Simulation summary

Formula  Space group  Theory  Cell volume per atom [Å³ per atom]
In4Se2S  Pnnm, No. 58  r2SCAN+rVV10  27.0